Calculations on monoclinic ordered IrGe₀.₂₅Si₀.₇₅ [Pm] with r²SCAN yield a DOS within ~0.2 eV of E_F of 0.419 states/eV per atom.

With WC, we obtain for cubic SrVO₃ a DOS within ~0.2 eV of E_F of 0.311 states/eV per atom and a maximum site-projected spin moment of 0.000 μB.

With r²SCAN, we obtain for orthorhombic ZrSi₂C₂Sn [Imm2] a DOS within ~0.2 eV of E_F of 0.424 states/eV per atom.

Calculations on rhombohedral PbZnTe₂ [R-3m] with PBEsol yield a DOS within ~0.2 eV of E_F of 0.207 states/eV per atom, an average Fermi velocity of 6.067 10⁵ m/s, a Voigt–Reuss–Hill shear modulus of 19.23 GPa, an E_Hill of 51.42 GPa, a c11 of 72.45 GPa and a c12 of 40.45 GPa.

Calculations on antifluorite dirhodium phosphide with PW91 yield a DOS within ~0.2 eV of E_F of 0.310 states/eV per atom and an average Fermi velocity of 8.749 10⁵ m/s.

With LDA+SOC, we obtain for B2 AuCd ((001) in-plane biaxial strain of +0.8%) a DOS within ~0.2 eV of E_F of 0.241 states/eV per atom and an average Fermi velocity of 14.82 10⁵ m/s.

With LDA, we obtain for TaNbCo6 [P4/mmm] (+0.8% biaxial strain in the (001) plane) a DOS within ~0.2 eV of E_F of 1.074 states/eV per atom.

Calculations on FePt2 [I4/mmm] (on the lattice of FeNi2) with r²SCAN yield a DOS within ~0.2 eV of E_F of 0.576 states/eV per atom, an average Fermi velocity of 6.326 10⁵ m/s, a spin polarization near the Fermi level of 4.46 % and a maximum site-projected spin moment of 2.798 μB.

Calculations on FeS [P4/nmm] with LDA yield a DOS within ~0.2 eV of E_F of 0.544 states/eV per atom and an average Fermi velocity of 3.035 10⁵ m/s.

Calculations on tetragonal HfTaB₂ [P4/mmm] with rSCAN yield a DOS within ~0.2 eV of E_F of 0.301 states/eV per atom and an average Fermi velocity of 8.212 10⁵ m/s.

With WC, we obtain for hexagonal Mn₄HgPb [P-6m2] ((10-10) in-plane biaxial strain of +2.4%) a DOS within ~0.2 eV of E_F of 0.917 states/eV per atom, a spin polarization near the Fermi level of 14.81 % and a maximum site-projected spin moment of 3.475 μB.

Calculations on tetragonal Nb₂Cr₂CN [P4mm] ((001) in-plane biaxial strain of -2.25%) with PBEsol yield a DOS within ~0.2 eV of E_F of 0.348 states/eV per atom, an elastic strain energy of 25.92 meV atom⁻¹ and a ⟨σ_∥⟩ (tension positive) of -17.58 GPa.

With vdW-DF-cx, we obtain for trigonal Sn₄C₃Ge [P3m1] a DOS within ~0.2 eV of E_F of 0.216 states/eV per atom.

Calculations on MoP2 [C2/m] with LDA yield a DOS within ~0.2 eV of E_F of 0.249 states/eV per atom.

Calculations on Zr2NSe [R-3m] with r²SCAN yield a DOS within ~0.2 eV of E_F of 0.395 states/eV per atom and an average Fermi velocity of 5.207 10⁵ m/s.

Calculations on rhombohedral GeInSbSe₄ [R3m] with revPBE+D3(BJ) yield a DOS within ~0.2 eV of E_F of 0.356 states/eV per atom.

With r²SCAN+rVV10, we obtain for orthorhombic ordered Ti₁.₅Zr₀.₅N [Amm2] (at 15 GPa) a DOS within ~0.2 eV of E_F of 0.426 states/eV per atom.

Calculations on AgCd2FeO4 [P2/m] with PBE+D2 yield a DOS within ~0.2 eV of E_F of 0.264 states/eV per atom, a spin polarization near the Fermi level of -0.61 % and a maximum site-projected spin moment of 3.263 μB.

With rev-vdW-DF2, we obtain for tetragonal NbTiN₂ [P4/mmm] ((100) in-plane biaxial strain of +1%) a DOS within ~0.2 eV of E_F of 0.471 states/eV per atom, an average Fermi velocity of 7.653 10⁵ m/s, an elastic strain energy of 3.426 meV atom⁻¹ and a ⟨σ_∥⟩ (tension positive) of 5.664 GPa.

Calculations on hexagonal ScV₂N₂Br [P-6m2] (+4.5% strain along [1-100], no Poisson relaxation) with PBEsol yield a DOS within ~0.2 eV of E_F of 0.779 states/eV per atom, an elastic strain energy of 20.96 meV atom⁻¹ and a uniaxial stress σ (positive in tension) of 11.22 GPa.

Calculations on PtCuSn2 [P-3m1] (+1% biaxial strain in the (0001) plane) with WC yield a DOS within ~0.2 eV of E_F of 0.392 states/eV per atom, an average Fermi velocity of 9.040 10⁵ m/s, an elastic strain energy of 2.156 meV atom⁻¹ and a ⟨σ_∥⟩ (tension positive) of 1.636 GPa.

With PBE, we obtain for orthorhombic CuAl₄ [Ccce] (at 2.5 GPa) a DOS within ~0.2 eV of E_F of 0.321 states/eV per atom.

With r²SCAN, we obtain for γ-platinum dibismuthide ((0001) in-plane biaxial strain of -2%) a DOS within ~0.2 eV of E_F of 0.331 states/eV per atom.

Calculations on rhombohedral tantalum(IV) carbide (TaC) [R-3m] with RPBE yield a DOS within ~0.2 eV of E_F of 0.404 states/eV per atom and an average Fermi velocity of 2.862 10⁵ m/s.

With PBEsol, we obtain for alpha-NbPd₃ ((100) in-plane biaxial strain of +2.4%) a DOS within ~0.2 eV of E_F of 0.477 states/eV per atom, an average Fermi velocity of 4.518 10⁵ m/s, an elastic strain energy of 12.48 meV atom⁻¹ and a ⟨σ_∥⟩ (tension positive) of 5.385 GPa.

With rev-vdW-DF2, we obtain for hexagonal WSbI [P-6m2] a DOS within ~0.2 eV of E_F of 0.927 states/eV per atom.

Calculations on LaS [Fm-3m] (on the lattice of LaSe) with PBE yield a DOS within ~0.2 eV of E_F of 0.684 states/eV per atom and an average Fermi velocity of 5.991 10⁵ m/s.

Calculations on cubic AgSn₂ [Fm-3m] with r²SCAN (remark: doubtful) yield a DOS within ~0.2 eV of E_F of 0.499 states/eV per atom and an average Fermi velocity of 10.78 10⁵ m/s.

Calculations on AuSbSSe [R3m] with r²SCAN+D4 yield a DOS within ~0.2 eV of E_F of 0.676 states/eV per atom and an average Fermi velocity of 4.229 10⁵ m/s.

With PBEsol, we obtain for In3AlN3Sb [Pmm2] a DOS within ~0.2 eV of E_F of 0.160 states/eV per atom.

Calculations on cubic Hf₄CN₃ [Pm-3m] ((001) in-plane biaxial strain of +0.5%) with PBEsol yield a DOS within ~0.2 eV of E_F of 0.271 states/eV per atom, an elastic strain energy of 1.054 meV atom⁻¹ and a ⟨σ_∥⟩ (tension positive) of 3.305 GPa.

Calculations on cubic MnFe [Pm-3m] with PBEsol yield a DOS within ~0.2 eV of E_F of 1.080 states/eV per atom, an average Fermi velocity of 3.172 10⁵ m/s, a spin polarization near the Fermi level of 54.42 % and a maximum site-projected spin moment of 1.598 μB.